Mo4IrRh3 in I4/mmm
functional: BLYP
density of states within about 0.4 eV of the Fermi level: 0.669 states/eV per atom